Task: estimate the r²SCAN+rVV10 result for amorphous Ge19Te42S39 (remark: a learned potential made the glass; the alloy has partly unmixed; this method failed its lab check; its conductivities tend to be low).
Answer: vibrational thermal conductivity at 100 K in the Allen–Feldman model 0.129 W/m·K, vibrational thermal conductivity at 150 K in the Allen–Feldman model 0.138 W/m·K, vibrational thermal conductivity at 200 K in the Allen–Feldman model 0.142 W/m·K, vibrational thermal conductivity at 250 K in the Allen–Feldman model 0.145 W/m·K, vibrational thermal conductivity at 400 K in the Allen–Feldman model 0.148 W/m·K and vibrational thermal conductivity at 500 K in the Allen–Feldman model 0.149 W/m·K